According to RPBE//rev-vdW-DF2, the conversion of adsorbed Ir(acac)3 and adsorbed atomic oxygen into adsorbed Ir(CH3C(O)CHC(CH2)O)(acac)2 and adsorbed OH on Ir(100) (acac: acetylacetonate) (remark: the barrier may be too low, as DFT didn't follow the whole path) has an activation barrier from the separately adsorbed reactants of 0.87 eV.

According to LDA, strontium- and germanium-codoped wurtzite AlN, with 25% and 25% of cation sites occupied, respectively (fully relaxed, single Al24Sr12Ge12N48 SQS, single domain) (remark: the same calculation in r2SCAN+rVV10 missed its lab check) has a piezoelectric constant d33 of 5.6 pm/V, a piezoelectric constant d31 of -2.6 pm/V, a piezoelectric constant d15 of -4.3 pm/V and a piezoelectric constant d33,f of a clamped film (along c) of 3.74 pm/V.

At the r2SCAN + harmonic transition-state theory level, a Si dangling bond back-bonded to two O atoms and one Si atom near the SiO2/Si0.75Ge0.25(110) interface (Si0.75Ge0.25 strained to Si) (1.4 Å into the amorphous SiO2 from interface 1, total charge 0, reaction: Si-H + HCl → Si-Cl + H2) (remark: one path at one site in one model; the products have a lower arrangement; only H's modes are counted; no tunnelling; not checked against measurements) shows a kinetic isotope effect on the reverse rate, hydrogen over deuterium (at 125 °C) of 2.0 and a kinetic isotope effect on the reverse rate, hydrogen over deuterium (at 400 °C) of 1.9.

According to HSE06, interstitial O near the a-Al2O3/a-InGaZnO4 interface (interface #2, 3.0 Å into a-InGaZnO4, bonds: In ×1, O ×1, Zn ×1 for charge 0 and Al ×1, In ×2, Zn ×1 for charge -2) (remark: one site in one model) has a net spin moment (charge state 0) of 0.00 μB, a length of the O atom's shortest bond, to O (charge state 0) of 1.428 Å and an intrinsic atomic orbital (IAO) charge of the O atom (charge state 0) of -0.56 e.